crystal; space group; system; theory; energy of substitution [eV]
Cd2SnSe4; I-42m, #121; Br atom occupying a Se lattice site, 1 of 20 replaced; MACE-MPA-0 (machine-learned potential); -0.42